{"compound": "OH-terminated amorphous HfO2 (6.7 OH nm⁻²)", "system": "reaction OH* + MeSH → SMe* + H2O (MeSH = methanethiol), A = 1.19 nm², P = 10 Pa", "method": "transition-state theory on optB88-vdW//r2SCAN+rVV10", "remark": "r2SCAN+rVV10 missed its lab check on sticking probabilities; an unconfirmed saddle; one patch of a glass that a learned potential made; the product isn't quite the equation's; the saddle may be that of another motion; with estimated vibrations", "log10 of the net rate per site in s⁻¹ at 150 °C, for this reaction in the absence of competing ones": 1.8, "log10 of the net rate per site in s⁻¹ at 250 °C, for this reaction in the absence of competing ones": 2.1, "log10 of the net rate per site in s⁻¹ at 350 °C, for this reaction in the absence of competing ones": 2.2, "log10 of the net rate per site in s⁻¹ at 450 °C, for this reaction in the absence of competing ones": 2.1}
{"compound": "β-Si3N4(0001) with 6.0 Cl and 6.0 NH per nm²", "system": "reaction Cl* + SiMe3(NMe2) → NMe2* + SiMe3Cl (SiMe3(NMe2) = (dimethylamino)trimethylsilane), 1.50 nm² cell, gas at 10 Pa", "method": "transition-state theory on HSE06-D3(BJ)//r2SCAN+rVV10", "remark": "r2SCAN+rVV10 missed its lab check on sticking probabilities; the saddle covers only part of the step", "log10 of the net rate per site in s⁻¹ at 150 °C, for this reaction in the absence of competing ones": -45.6, "log10 of the net rate per site in s⁻¹ at 250 °C, for this reaction in the absence of competing ones": -37.7, "log10 of the net rate per site in s⁻¹ at 350 °C, for this reaction in the absence of competing ones": -32.4, "log10 of the net rate per site in s⁻¹ at 450 °C, for this reaction in the absence of competing ones": -28.5}